{"formula": "Cd6S5Se", "sg": "C222", "xc": "SG4", "effective mass of electrons [m0]": 0.11}
{"formula": "K2NaIrH6", "sg": "Fm-3m", "xc": "r2SCAN+SOC", "effective mass of electrons [m0]": 0.50}
{"formula": "Mg6S5Se", "sg": "C2/m", "xc": "LDA", "remark": "doubtful", "effective mass of electrons [m0]": 0.32}
{"formula": "InAlBP3", "sg": "Pmn21", "xc": "GGA-PBEsol", "effective mass of electrons [m0]": 0.36}
{"formula": "MgCd3HgSeTe4", "sg": "Cm", "xc": "r²SCAN", "effective mass of electrons [m0]": 0.10}
{"formula": "cadmium chloride", "sg": "R-3m", "case": "two-dimensional crystal, N = 5 layers", "xc": "r2SCAN+D3(BJ)", "effective mass of electrons [m0]": 0.38}
{"formula": "SrV2O6", "sg": "C2/m", "xc": "r²SCAN", "remark": "doubtful", "effective mass of electrons [m0]": 2.08}
{"formula": "Ca5MgS6", "sg": "C2/m", "xc": "HSE06", "remark": "doubtful", "effective mass of electrons [m0]": 0.41}